Simulation summary

[DFT-r2SCAN] CsRbS2 (space group Imm2): lowest optical-branch frequency at the BZ center (negative for an imaginary mode) = 56.10 cm^-1, average lattice thermal conductivity at 300 K = 1.065 W/m·K, directionally averaged lattice thermal conductivity at 300 K without isotope scattering = 1.063 W/m·K
[DFT-PBEsol] La2AsTe (space group R-3m): volume per atom = 30.5 Å3/atom
[BEEF-vdW] LaGa2 (space group I4_1/amd): lowest optical-branch frequency at the BZ center (negative for an imaginary mode) = -54.34 cm^-1
[DFT-HSE06] CoAgGaSe2S (space group P1) (remark: not the ground state): theoretical E_g = 1.57 eV
[vdW-DF-cx] 3R-WS2, +6.75% shear, axes [11-20] and [0001]: lowest optical-branch frequency at the BZ center (negative for an imaginary mode) = 292.0 cm^-1
[DFT-HSE06] W2SO5 (space group P4mm): lowest optical-branch frequency at the BZ center (negative for an imaginary mode) = -50.75 cm^-1
[PET-MAD-S 1.6 (machine-learned potential)] Ra2LaMoO6 (space group Fm-3m), -1% biaxial strain parallel to (001) (remark: without LO-TO splitting): highest phonon wavenumber at q = 0 (without LO–TO splitting) = 697 cm^-1
[WC] L10 NiFe, uniaxial strain ∥ [100]: +3%: density of states N(E) averaged over approximately E_F ± 0.2 eV = 0.690 states/eV per atom, ⟨v_F⟩ = 4.194 10⁵ m/s, spin polarization P close to the Fermi level = -49.86 %, highest spin magnetic moment among all atomic sites = 2.654 μB; vs experimental value: unstrained Fe0.5Ni0.5 (alloy, Fm-3m): ordered moment = 2.54 μB (single crystal, for Fe, 300 K, disordered, neutron scattering)
[N12] YPt2Cu (space group P4/mmm), in the YPt2Pd lattice: density of states N(E) averaged over approximately E_F ± 0.2 eV = 0.200 states/eV per atom, ⟨v_F⟩ = 6.829 10⁵ m/s
[MACE-MPA-0 (machine-learned potential)] Ba2SeH2 (space group P-3m1): bulk elastic modulus = 35 GPa
[DFT-PBEsol] BaCaBiAsO6 (space group R3), in the BaCaBiSbO6 lattice: theoretical min. direct gap = 2.032 eV
[DFT-r2SCAN] Cu2Al2S3O (space group Pm): theoretical density = 4.020 g/cc, mean distance to the closest neighbouring atom = 2.095 Å, a-axis length = 5.824 Å, lattice constant b = 3.384 Å, lattice parameter c = 6.674 Å, conventional-cell β = 112.9 deg